We ran PBEsol on Ta at the Σ11 (332)[1-10] symmetric tilt grain boundary in bcc Mo (one solute atom per 0.93 nm²) (remark: the same calculation in r2SCAN missed its lab check) and found that its segregation energy from a substitutional site in bulk Mo (negative if bound) (most stable site) is -0.11 eV.